Simulation summary

Compound & Space group & Case & Functional & Remark & Result \\
\hline
bare Mo(110) & - & band of the C-H stretch of CH3 bonded to Mo and Si (the highest in wavenumber of 3 such; 2 modes per cell) at the reacting site after the step SiHMe3 → SiMe3* + H*, 1.1 nm² cell & DFT (PBEsol) & the product may have lower forms & average bond length for the stretching mode 1.103 Å \\
gaseous c-C4H7F & - & name: fluorocyclobutane & G0W0@ωB97X-D3(BJ)//ωB97X-D3(BJ) & - & BE of occupied level 1 (levels counted from the highest, degeneracies grouped) 11.6 eV; BE of occupied level 2 (levels counted from the highest, degeneracies grouped) 12.4 eV; BE of occupied level 3 (levels counted from the highest, degeneracies grouped) 12.7 eV; BE of occupied level 4 (levels counted from the highest, degeneracies grouped) 14.2 eV; BE of occupied level 5 (levels counted from the highest, degeneracies grouped) 14.2 eV; BE of occupied level 6 (levels counted from the highest, degeneracies grouped) 15.6 eV \\
monoclinic HfO2 & P21/c & W on Hf's site next to a vacancy of O, on the O site with 4 Hf neighbours at a mean 2.20 Å, net spin 2 μB at charge 0 and 3 μB at charge -1, in a metastable form at charge -1 & r2SCAN meta-GGA & the host also self-traps holes; such energies were too low in their lab check & vertical emission energy for radiative hole capture at charge state -1 3.62 eV \\
clean InAs(001)-(2×4)β2 & - & reaction AsH2C(CH3)3(g) → AsHC(CH3)3* + H* (dissociative adsorption; AsHC(CH3)3 goes to the In atom and H to the As atom) at a threefold atom at the trench's edge and the dimer atom that it bears (bare In and bare As), surface cell area 2.96 nm² & transition-state theory on rev-vdW-DF2//r²SCAN+rVV10 & r2SCAN+rVV10 missed its lab check on barriers & log10 k (s⁻¹) for barrier crossing from the adsorbed state, 400 °C 5.8; log10 k (s⁻¹) for barrier crossing from the adsorbed state, 550 °C 7.1; log10 k (s⁻¹) for barrier crossing from the adsorbed state, 700 °C 8.0 \\
wurtzite GaN with Li on 12.5% of the cation sites and Ta on 12.5% of the cation sites & - & stress-free, one quasi-random Ga36Li6Ta6N48 cell, uniform polarization reversal through the layered hexagonal structure & HSE06 on r²SCAN+rVV10 geometries & - & calculated Eg (at the transition state) 1.56 eV \\
amorphous SiO2 with an amorphous Al2O3 overlayer & - & O atom (bonded to 1 Si at 1.61 Å and 1 Al at 1.75 Å with an angle of 118°; 2.4 Å from the defect's centre; 0.4 Å into the amorphous SiO2 from the interface) at an O vacancy with added H (charge -1; 1.4 Å into the amorphous Al2O3 from the interface) in a stack & HSE06 ΔSCF & atoms' shifts narrowly missed their lab check; one small model of the interface; includes a wider rearrangement of the stack & change in the same atom's O 1s binding energy on introducing the defect -0.52 eV \\
β-Si3N4(0001) (NH2: 6.0 nm⁻², NH: 6.0 nm⁻²) & - & gain peak (mostly the antisymmetric deformation of CH3 bonded to C) in the infrared difference spectrum (after less before, reacting groups only, field normal to the surface, 20 cm-1 line width) of the step N-H* + Ru(EtCp)(dmpd) → N-Ru(EtCp)* + Hdmpd (dmpd = 2,4-dimethylpentadienyl), 1.5 nm² supercell & r²SCAN+rVV10 & not checked against measurements; the product may have lower forms & infrared intensity per cell of a single line as high as the gain peak 4.9 km/mol \\
HfO2 (polar orthorhombic, No. 29) doped with Ca and Ta on 6.25% and 12.5% of the cation sites respectively & - & zero stress, one Hf26Ta4Ca2O64 SQS supercell, best unconstrained minimum-energy path found for switching 32 f.u. & DFT-LDA & not checked against measurements & switching barrier Eb 45.9 meV per formula unit \\
Al2O3 (amorphous, 7.2 surface OH per nm²) & - & surface Al atom (bonded to 5 O, and to O of the adsorbate; 3.4 Å below the adsorbate-free surface's top heavy atom) beside reacted OH (turned into H2O (with H from the slab, on Al)), surface concentration Γ = 0.90 nm⁻² & r²SCAN ΔSCF on r²SCAN+rVV10 geometries & its lab check passed, but had no case like this; one small patch, and a learned potential made the glass; the surface is metastable, as it has a lower form; its calibration, in a metal, may not carry over; other products may be lower & Al 2p3/2 core-level binding energy (CLBE, from the surface's pre-adsorption vacuum level, aligned to one measured peak) 79.23 eV \\
amorphous Ga-Zn oxide (Ga:Zn = 2:1) & - & Ga atom (bonded to 4 O; 3.23 Å from the defect) at an O vacancy holding two H (charge 0; as two H on metals; the missing O was bonded to 2 Ga and 2 Zn; nearest metals Zn at 1.7 Å, Ga at 2.0 Å, Ga at 2.2 Å, Zn at 2.4 Å and Zn at 3.5 Å) & r2SCAN meta-GGA & such values missed their lab check; a learned potential made the glass & quadrupole interaction constant C_Q of the ⁷¹Ga nucleus 11.4 MHz; electric field gradient asymmetry parameter 0.17 \\
one Rh atom filling a single Si vacancy 3.0 Å beneath the Co/Si-terminated (100) facet of CoSi & - & - & BEEF-vdW on rescaled rev-vdW-DF2 geometries & the same calculation in rev-vdW-DF2 missed its lab check on pure metals; the clean slab may be magnetic & reaction energy ΔE for host + Rh(s) → Rh-substituted host + Si(s) 2.12 eV \\
the gas-phase dissociative electron attachment e⁻ + Fe(chd)(CO)3 → Fe(CO)3⁻ + chd & - & chd: 1,3-cyclohexadiene & PBE0-D3(BJ)//ωB97X-D3(BJ) & not checked against measurements; the double hybrid and the other functionals disagree; a ground state's spin is unsure & reaction threshold energy from thermochemistry at 0 K 0.75 eV \\